{"compound": "Cl6 Pb2 Sn1", "space_group": "#166", "method": "rVV10", "reciprocal of the direction-averaged inverse hole effective mass [mₑ]": 1.958, "Voigt–Reuss–Hill shear modulus [GPa]": 8.18, "Hill-averaged Young's modulus [GPa]": 21.70, "second-order elastic constant C11 [GPa]": 41.72, "second-order elastic constant C12 [GPa]": 18.67}
{"compound": "Se2 Te5 Zn7", "space_group": "#160", "method": "PBEsol", "reciprocal of the direction-averaged inverse hole effective mass [mₑ]": 0.209}
{"compound": "Ag1 Cs2 O2 Rb3 Te1", "space_group": "#25", "method": "r²SCAN+D4", "remark": "doubtful", "reciprocal of the direction-averaged inverse hole effective mass [mₑ]": 1.894}
{"compound": "K2NaLiTeSe", "space_group": "I212121", "method": "AK13", "remark": "doubtful", "reciprocal of the direction-averaged inverse hole effective mass [mₑ]": 1.762}
{"compound": "Cs2NiBr5", "space_group": "I4mm", "method": "HSE06", "reciprocal of the direction-averaged inverse hole effective mass [mₑ]": 1.398, "largest on-site spin moment [Bohr magnetons]": 1.133}
{"compound": "Ag1 Ba2 F1 O2", "space_group": "#166", "method": "optB86b-vdW", "remark": "doubtful", "reciprocal of the direction-averaged inverse hole effective mass [mₑ]": 3.006}
{"compound": "ordered Ga₀.₈Al₀.₂Sb", "space_group": "#82", "method": "LDA", "reciprocal of the direction-averaged inverse hole effective mass [mₑ]": 0.059, "Voigt–Reuss–Hill shear modulus [GPa]": 34.09, "Hill-averaged Young's modulus [GPa]": 85.10, "second-order elastic constant C11 [GPa]": 95.29, "second-order elastic constant C12 [GPa]": 33.36}
{"compound": "Br2 Cs2 I4 In1 Sc1", "space_group": "#2", "method": "r2SCAN", "remark": "doubtful", "reciprocal of the direction-averaged inverse hole effective mass [mₑ]": 0.643}
{"compound": "In2 P4 Sn1 Zn1", "space_group": "#121", "method": "SOGGA11", "reciprocal of the direction-averaged inverse hole effective mass [mₑ]": 0.122}
{"compound": "scheelite-type yttrium arsenate", "space_group": "#88", "method": "r2SCAN", "reciprocal of the direction-averaged inverse hole effective mass [mₑ]": 1.982}
{"compound": "Mg3BeSe4", "space_group": "P-43m", "method": "r2SCAN", "reciprocal of the direction-averaged inverse hole effective mass [mₑ]": 0.572, "Voigt–Reuss–Hill shear modulus [GPa]": 23.32, "Hill-averaged Young's modulus [GPa]": 61.52, "largest normal-mode wavenumber at the simulation cell's Brillouin-zone center [cm^-1]": 431.6, "energy of mixing ΔE_mix (reference states: MgSe and BeSe, both in space group F4̄3m) [meV per atom]": 46.37, "Poisson's ratio (Voigt–Reuss–Hill average)": 0.319}
{"compound": "Na1 P1 S1 Se2", "space_group": "#71", "method": "PBEsol", "remark": "doubtful", "reciprocal of the direction-averaged inverse hole effective mass [mₑ]": 0.628}
{"compound": "NaAg2ScCl6", "space_group": "R-3", "method": "PBEsol", "remark": "doubtful", "reciprocal of the direction-averaged inverse hole effective mass [mₑ]": 2.009}
{"compound": "CsCd4P2As", "space_group": "P4/mmm", "method": "LDA (VWN)", "reciprocal of the direction-averaged inverse hole effective mass [mₑ]": 0.145}
{"compound": "La1 Na1 S1 Se2 Sr1", "space_group": "#63", "method": "PBEsol", "reciprocal of the direction-averaged inverse hole effective mass [mₑ]": 0.849, "Voigt–Reuss–Hill shear modulus [GPa]": 17.00, "Hill-averaged Young's modulus [GPa]": 44.92, "Poisson's ratio (Voigt–Reuss–Hill average)": 0.321, "aggregate compressional wave velocity VP [km s⁻¹]": 3.747}
{"compound": "Br2 Ca1 Cl1 Na1", "space_group": "#63", "method": "LDA", "reciprocal of the direction-averaged inverse hole effective mass [mₑ]": 1.171}
{"compound": "GaNbO4", "space_group": "Cmcm", "method": "PBEsol+U", "reciprocal of the direction-averaged inverse hole effective mass [mₑ]": 1.358}
{"compound": "KAlSe2", "space_group": "I4/mcm", "method": "LDA", "reciprocal of the direction-averaged inverse hole effective mass [mₑ]": 0.736}
{"compound": "Pb3 Se2 Sn2 Te3", "space_group": "#44", "method": "r2SCAN", "reciprocal of the direction-averaged inverse hole effective mass [mₑ]": 0.080}
{"compound": "Al1 Hf1 Nb1 O6", "space_group": "#163", "method": "PBEsol", "reciprocal of the direction-averaged inverse hole effective mass [mₑ]": 0.958, "Voigt–Reuss–Hill shear modulus [GPa]": 103.0, "Hill-averaged Young's modulus [GPa]": 264.1, "second-order elastic constant C11 [GPa]": 393.7, "second-order elastic constant C12 [GPa]": 164.8}
{"compound": "Bi1 S1 Sb1 Se1 Te1", "space_group": "#8", "method": "r²SCAN+D3(BJ)", "reciprocal of the direction-averaged inverse hole effective mass [mₑ]": 0.458, "largest normal-mode wavenumber at the simulation cell's Brillouin-zone center [cm^-1]": 235.7, "energy of mixing ΔE_mix (reference states: BiSbSTe₂ and BiSbSSe₂, both in space group Cm) [meV per atom]": -9.282}
{"compound": "lithium thiogallate", "space_group": "#115", "method": "PBEsol", "remark": "doubtful", "reciprocal of the direction-averaged inverse hole effective mass [mₑ]": 0.642}
{"compound": "ordered ZnSe₀.₆Te₀.₄", "space_group": "#44", "method": "r2SCAN", "reciprocal of the direction-averaged inverse hole effective mass [mₑ]": 0.266}
{"compound": "Ba2LuAsO6", "space_group": "Fm-3m", "method": "LDA", "reciprocal of the direction-averaged inverse hole effective mass [mₑ]": 1.625}